* Ca2MnWO6 (P21/c), neutral O interstitial, 40-atom cell: r2SCAN+rVV10 (remark: not the ground state) theoretical gap between filled and empty levels 0.119 eV
* V$_3$CrSe$_8$ (R-3m): r2SCAN net moment 0.5 μB/atom
* elpasolite Rb$_2$NaTiF$_6$, Cl$_{\mathrm{F}}$, substituted fraction x = 1/24: r2SCAN+D3(BJ) (remark: doubtful: the cells may differ in a second way, such as a distortion that only some of them made, so their differences needn't come from the stated change) density of states within about 0.4 eV of the Fermi level 0.187 states/eV per atom
* Ta$_2$OsRu (C2): r2SCAN volume 16 Å³/atom
* Ni$_3$Ge(100) surface (I4/mmm), film thickness 3.6 Å: r2SCAN work function 4.7 eV
* Cu$_2$HfSSe$_2$ (P-1): HSE06 lattice constant a 3.839 Å, lattice constant b 6.864 Å, lattice constant c 9.627 Å
* Ba$_2$SrAl$_2$As$_4$(010) surface (C2/m), film thickness 8.3 Å: HSE12s (remark: doubtful: it includes the strain energy of another functional's geometry) surface energy 0.8 J/m2
* NiPS (Pca2$_1$): PBEsol density of states within about 0.4 eV of the Fermi level 0.561 states/eV per atom, shear modulus (Hill average) 69.66 GPa, Young's modulus (Hill average) 179.2 GPa, Poisson's ratio (Hill average) 0.287, longitudinal speed of sound in a polycrystal 6.851 km/s, transverse speed of sound in a polycrystal 3.747 km/s
* TlCuTiTe$_3$ (P2$_1$/m): HSE06 theoretical smallest direct gap 0.627 eV
* Ga$_5$AlP$_3$Sb$_3$ (Pmm2), neutral Ga$_{\mathrm{Sb}}$ (site 3 of 3), supercell of 24 atoms: HSE06 theoretical gap between filled and empty levels 0.000 eV
* KRuTeO$_6$ (P312): SevenNet-0 (machine-learned potential) (remark: not the ground state) elastic constant C44 11.96 GPa, Poisson's ratio (Hill average) 0.317, longitudinal speed of sound in a polycrystal 4.106 km/s, transverse speed of sound in a polycrystal 2.127 km/s, elastic Debye temperature 280.4 K
* ZrTaO4 (P21/c), (001) surface, 7.9 Å film: LDA density of states within about 0.2 eV of the Fermi level 0.563 states/eV per atom
* Ba$_3$Rh$_2$O$_7$ (I4/mmm), neutral V$_{\mathrm{Ba}}$ (12-fold site), 24-atom host supercell, chemical potentials taken from the elemental phases: rMS-RPBEl (remark: doubtful: it includes the strain energy of another functional's geometry) defect formation energy 6.7 eV
* Sb$_2$STe$_2$ (P-1), neutral V$_{\mathrm{Te}}$ (site 1 of 3), 30-atom host supercell, chemical potentials taken from the elemental phases: rev-vdW-DF2 defect formation energy 1.3 eV
* ScTi$_2$N$_2$(010) surface (Immm), film thickness 6.2 Å: LDA work function 3.5 eV
* Ta3V3Rh2 (R32), neutral Ta vacancy, 32-atom cell, from the pure elements: rev-vdW-DF2 (remark: doubtful: it includes the strain energy of another functional's geometry) defect formation energy 3.5 eV